PET-OMat-S (machine-learned potential) run on monoclinic Ru₂WTiSi₄ (#10) finished: shear modulus (Hill average) = 99.23 GPa, Young's modulus (Hill average) = 252.4 GPa, Poisson's ratio (Hill average) = 0.272, longitudinal speed of sound in a polycrystal = 6.317 km/s, transverse speed of sound in a polycrystal = 3.536 km/s, elastic Debye temperature = 482.9 K